RPBE gives Zr diffusion in bulk Rh (remark: the same calculation in r2SCAN missed its lab check) a migration energy of the substitutional zirconium–rhodium vacancy complex of 1.67 eV.